First-principles data

- a shorted capacitor of polar (Pca21) Hf0.5Zr0.5O2 (001) between Au(111) electrodes, 8 cation planes thick, ordered alloy, fcc Au strained to fit the film, abrupt single-domain model, polarization counted from cubic fluorite: RPBE on r2SCAN+rVV10 geometries (remark: not checked against measurements; an electrode reconstructed) electric field across the film thickness (negative when opposing the polarisation) -0.3 MV/cm
- short-circuited Cr/o-Hf0.5Zr0.5O2/Cr heterostructure (polar Pca2_1 phase, all layers (111)-oriented), film: 6 cation layers, ordered alloy, single domain, electrodes: BCC Cr strained to film, interfaces: abrupt, polarization reference: cubic fluorite: RPBE on r2SCAN+rVV10 geometries (remark: not checked against measurements; the electrode is strained by up to 6.0%; sensitive to spin) electric field across the film thickness (negative when opposing the polarisation) 2.6 MV/cm
- short-circuited capacitor of tetragonal P42/nmc ZrO2(100) with Ti-terminated TiN(111) electrodes, 8 cation planes thick, clamped to the polar phase's lattice, pseudocubic indices, fourfold axis in the plane along the polar phase's long axis, rock-salt TiN strained to fit the film, abrupt single-domain model: LDA on r2SCAN+rVV10 geometries (remark: not checked against measurements; a band edge is near the Fermi level in r2SCAN+rVV10, so carriers may spill into the film) abs(E_z) in the film 0.0 MV/cm
- a shorted capacitor of wurtzite AlN (0001) between Re(0001) electrodes, 8 cation planes thick, hcp Re strained to fit the film, abrupt single-domain model: PBEsol on r2SCAN+rVV10 geometries (remark: not checked against measurements) electric field across the film thickness (negative when opposing the polarisation) 1.5 MV/cm
- wurtzite-type Al0.67Sc0.33N(0001) capacitor with N-terminated NbN(111) electrodes at zero bias, film thickness 8 cation planes, less abundant cation ordered in zigzag chains, rock-salt-structured NbN strained in-plane to match the film, atomically sharp interfaces, single-domain state: r2SCAN+rVV10 (remark: not checked against measurements; the electrode is strained by up to 5.0%; an electrode reconstructed) electric field across the film thickness (negative when opposing the polarisation) -0.6 MV/cm
- Pt(001)/P4mm-PbTiO3(001)/Pt(001) junction in short circuit, 17 cation planes thick, ending in TiO2, fcc Pt strained to fit the film, abrupt single-domain model, with Hf in place of all the outermost cations at its top interface, polarized away from the top interface: r2SCAN+rVV10 (remark: not checked against measurements) electric field across the film thickness (negative when opposing the polarisation) -0.1 MV/cm
- a shorted capacitor of wurtzite Al0.67Sc0.33N (0001) between Pt(111) electrodes, 10 cation planes thick, ordered alloy with zigzag chains of the rarer cation, fcc Pt strained to fit the film, abrupt single-domain model: LDA on r2SCAN+rVV10 geometries (remark: not checked against measurements) electric field across the film thickness (negative when opposing the polarisation) 1.3 MV/cm
- a shorted capacitor of polar (Pca21) Hf0.5Zr0.5O2 (001) between W(110) electrodes, 8 cation planes thick, ordered alloy, bcc W strained to fit the film, abrupt single-domain model, polarization counted from cubic fluorite, with 1/6 O removed for each outermost cation at its top interface, polarized toward the top interface: RPBE on r2SCAN+rVV10 geometries (remark: not checked against measurements) electric field across the film thickness (negative when opposing the polarisation) 0.7 MV/cm
- a shorted capacitor of tetragonal (P4mm) PbTiO3 (001) between Ir-ended IrAl(001) electrodes, 16 cation planes thick, ending in TiO2 below and PbO above, CsCl-type IrAl strained to fit the film, abrupt single-domain model, polarized toward the top interface: TASK on r2SCAN+rVV10 geometries (remark: not checked against measurements; the electrode is strained by up to 8.3%) electric field across the film thickness (negative when opposing the polarisation) -0.3 MV/cm
- short-circuited Al(111)/wurtzite Al0.67Sc0.33N(0001)/Al(111) capacitor, 8 cation planes thick, ordered alloy with zigzag chains of the rarer cation, fcc Al strained to fit the film, abrupt single-domain model, with 1/3 H added for each outermost cation at its top interface, polarized toward the top interface: RPBE on r2SCAN+rVV10 geometries (remark: not checked against measurements; an electrode reconstructed) electric field across the film thickness (negative when opposing the polarisation) 0.3 MV/cm
- shorted FeCAP made of (111)-oriented Pca21 Hf0.5Zr0.5O2 and Ru(0001) electrodes, hcp ruthenium strained onto a cation-ordered film of 6 cation planes, sharp-interface monodomain model, P relative to the cubic CaF₂-type structure, 1/2 oxygen atom inserted per terminal cation at the upper interface, polarized from top to bottom: LDA on r2SCAN+rVV10 geometries (remark: not checked against measurements) electric field across the film thickness (negative when opposing the polarisation) -1.5 MV/cm
- shorted FeCAP made of (001)-oriented Pca21 HfO2 and Ir(111) electrodes, single-domain slab with 8 cation planes, fcc iridium strained to fit it, atomically abrupt interfaces, polarization measured from the cubic fluorite structure: RPBE on r2SCAN+rVV10 geometries (remark: not checked against measurements; the electrode is strained by up to 6.4%) electric field across the film thickness (negative when opposing the polarisation) 0.3 MV/cm
- a shorted capacitor of wurtzite ZnO (0001) between Pt(111) electrodes, 8 cation planes thick, fcc Pt strained to fit the film, abrupt single-domain model: self-consistent HSE06 on r2SCAN+rVV10 geometries (remark: not checked against measurements; carriers spilled into the film in r2SCAN+rVV10, so barriers and fields reflect a pinned band edge, not the interface; a hybrid is unreliable in the metal) electric field across the film thickness (negative when opposing the polarisation) 4.1 MV/cm
- shorted FeCAP made of (001)-oriented Pca21 Hf0.5Zr0.5O2 and Mo(110) electrodes, 8 cation planes thick, ordered alloy, bcc Mo strained to fit the film, single domain, polarization counted from cubic fluorite, with Si in place of all the outermost cations at its top interface, polarized toward the top interface: TASK on r2SCAN+rVV10 geometries (remark: not checked against measurements; an interface reacted) electric field across the film thickness (negative when opposing the polarisation) -4.3 MV/cm
- SrRuO3/t-PbTiO3 (P4mm)/SrRuO3 (001) junction with RuO2-terminated electrodes at zero bias (short circuit), 21 cation planes with PbO outermost, SrRuO3 (Pm-3m perovskite) strained to the film's in-plane cell, sharp-interface monodomain model: r2SCAN+rVV10 (remark: not checked against measurements; carriers spilled into the film in r2SCAN+rVV10, so barriers and fields reflect a pinned band edge, not the interface) electric field across the film thickness (negative when opposing the polarisation) -3.4 MV/cm
- metal–ferroelectric–metal stack (P4mm BaTiO3 (001) film, TiC (001) electrodes, short-circuited), 17 cation planes thick, ending in BaO, rock-salt TiC strained to fit the film, abrupt single-domain model: r2SCAN+rVV10 (remark: not checked against measurements; the electrode is strained by up to 8.2%; carriers spilled into the film in r2SCAN+rVV10, so barriers and fields reflect a pinned band edge, not the interface) electric field across the film thickness (negative when opposing the polarisation) 0.9 MV/cm
- ferroelectric o-phase (Pca21) Hf0.5Zr0.5O2 (001) layer between two grounded Ti-terminated TiN (111) contacts, film: 8 cation layers of ordered alloy, electrodes: rock-salt TiN strained to film, model: abrupt and single-domain, P reference: cubic fluorite, top interface: 1/2 N added per outermost cation, P direction: away from top: PBEsol on r2SCAN+rVV10 geometries (remark: not checked against measurements; the film became distorted at an interface) electric field across the film thickness (negative when opposing the polarisation) -3.3 MV/cm
- SrIrO3/t-KNbO3 (P4mm)/SrIrO3 (001) junction with SrO-terminated electrodes at zero bias (short circuit), 17 cation planes with NbO2 outermost, SrIrO3 (Pm-3m perovskite) strained to the film's in-plane cell, sharp-interface monodomain model: r2SCAN+rVV10 (remark: not checked against measurements; sensitive to the k-mesh; carriers spilled into the film in r2SCAN+rVV10, so barriers and fields reflect a pinned band edge, not the interface) electric field across the film thickness (negative when opposing the polarisation) -1.8 MV/cm
- wurtzite-type AlN(0001) capacitor with Al-terminated NiAl(001) electrodes at zero bias, 8 cation planes in the film, lattice mismatch taken up by straining the CsCl-type NiAl, sharp-interface monodomain model: r2SCAN+rVV10 (remark: not checked against measurements; the electrode is strained by up to 6.0%) electric field across the film thickness (negative when opposing the polarisation) 5.5 MV/cm
- shorted FeCAP made of (001)-oriented Pca21 HfO2 and Au(111) electrodes, single-domain slab with 8 cation planes, fcc gold strained to fit it, atomically abrupt interfaces, polarization measured from the cubic fluorite structure: RPBE on r2SCAN+rVV10 geometries (remark: not checked against measurements; an electrode reconstructed) electric field across the film thickness (negative when opposing the polarisation) 0.0 MV/cm
- shorted FeCAP made of (001)-oriented Pca21 Hf0.5Zr0.5O2 and Nb(110) electrodes, film: 8 cation layers, ordered alloy, single domain, electrodes: BCC Nb strained to film, interfaces: abrupt, polarization reference: cubic fluorite: TASK on r2SCAN+rVV10 geometries (remark: not checked against measurements) electric field across the film thickness (negative when opposing the polarisation) -1.5 MV/cm
- a shorted capacitor of wurtzite Al0.75Sc0.25N (0001) between Si-ended NiSi2(111) electrodes, 8 cation planes thick, ordered alloy with zigzag chains of the rarer cation, fluorite-type NiSi2 strained to fit the film, abrupt single-domain model: LDA on r2SCAN+rVV10 geometries (remark: not checked against measurements) electric field across the film thickness (negative when opposing the polarisation) -0.7 MV/cm
- a shorted capacitor of wurtzite Al0.67Sc0.33N (0001) between N-ended ZrN(111) electrodes, 8 cation planes thick, ordered alloy with zigzag chains of the rarer cation, rock-salt ZrN strained to fit the film, abrupt single-domain model: RPBE on r2SCAN+rVV10 geometries (remark: not checked against measurements; an electrode reconstructed) electric field across the film thickness (negative when opposing the polarisation) -4.2 MV/cm
- a shorted capacitor of polar (Pca21) ZrO2 (001) between NiO2-ended LaNiO3(001) electrodes, 8 cation planes thick, cubic perovskite LaNiO3 strained to fit the film, abrupt single-domain model, polarization counted from cubic fluorite: PBEsol on r2SCAN+rVV10 geometries (remark: not checked against measurements; the electrode is strained by up to 5.7%; an electrode reconstructed; carriers spilled into the film in r2SCAN+rVV10, so barriers and fields reflect a pinned band edge, not the interface) electric field across the film thickness (negative when opposing the polarisation) -1.3 MV/cm
- Hf0.5Zr0.5O2(001) thin-film capacitor (polar Pca2_1 phase) with TaN(001) electrodes at zero bias (short circuit), 8 cation layers, ordered alloy, rock-salt TaN strained to match the film, abrupt interfaces, single domain, polarization referenced to cubic fluorite: TASK on r2SCAN+rVV10 geometries (remark: not checked against measurements; the electrode is strained by up to 6.9%) electric field across the film thickness (negative when opposing the polarisation) -2.5 MV/cm
- a shorted capacitor of wurtzite Al0.67Sc0.33N (0001) between Mo(110) electrodes, 8 cation planes thick, ordered alloy with zigzag chains of the rarer cation, bcc Mo strained to fit the film, abrupt single-domain model, with 2/3 N added for each outermost cation at its top interface, polarized away from the top interface: LDA on r2SCAN+rVV10 geometries (remark: not checked against measurements; an electrode reconstructed) electric field across the film thickness (negative when opposing the polarisation) -2.2 MV/cm
- a shorted capacitor of tetragonal (P4mm) KNbO3 (001) between Ag(001) electrodes, 16 cation planes thick, ending in NbO2 below and KO above, fcc Ag strained to fit the film, abrupt single-domain model, polarized toward the top interface: RPBE on r2SCAN+rVV10 geometries (remark: not checked against measurements; sensitive to the k-mesh; carriers spilled into the film in r2SCAN+rVV10, so barriers and fields reflect a pinned band edge, not the interface) electric field across the film thickness (negative when opposing the polarisation) 3.7 MV/cm
- short-circuited Ag(111)/wurtzite GaN(0001)/Ag(111) capacitor, 8-cation-plane slab, fcc Ag epitaxially strained to the slab, atomically abrupt contacts, no domain walls: r2SCAN+rVV10 (remark: not checked against measurements) electric field across the film thickness (negative when opposing the polarisation) -4.8 MV/cm
- wurtzite Al0.67Sc0.33N(0001) sandwiched between short-circuited N-terminated WN(0001) electrodes, abrupt-interface single-domain slab with 8 cation planes, minority cations forming ordered zigzag chains, film lattice imposed in plane on NiAs-type WN: TASK on r2SCAN+rVV10 geometries (remark: not checked against measurements; an electrode reconstructed; a band edge is near the Fermi level in r2SCAN+rVV10, so carriers may spill into the film) electric field across the film thickness (negative when opposing the polarisation) 2.6 MV/cm
- ferroelectric o-phase (Pca21) ZrO2 (001) layer between two grounded Mo-terminated MoN (0001) contacts, single-domain film of 8 cation layers, sharp interfaces, MoN (NiAs structure) strained to the film lattice, P relative to cubic fluorite: TASK on r2SCAN+rVV10 geometries (remark: not checked against measurements; the electrode is strained by up to 7.6%) electric field across the film thickness (negative when opposing the polarisation) 4.3 MV/cm
- wurtzite-type Al0.67Sc0.33N(0001) capacitor with Al-terminated RuAl(001) electrodes at zero bias, abrupt-interface single-domain slab with 8 cation planes, minority cations forming ordered zigzag chains, film lattice imposed in plane on CsCl-type RuAl: PBEsol on r2SCAN+rVV10 geometries (remark: not checked against measurements; the electrode is strained by up to 5.5%) electric field across the film thickness (negative when opposing the polarisation) 0.4 MV/cm
- w-Al0.67Sc0.33N(0001) capacitor with RuO2-terminated SrRuO3(001) electrodes under short-circuit boundary conditions, 8 cation planes thick, ordered alloy with zigzag chains of the rarer cation, cubic perovskite SrRuO3 strained to fit the film, single domain: r2SCAN+rVV10 (remark: not checked against measurements; the electrode is strained by up to 6.2%; an electrode reconstructed; an interface reacted; a band edge is near the Fermi level in r2SCAN+rVV10, so carriers may spill into the film) electric field across the film thickness (negative when opposing the polarisation) -7.7 MV/cm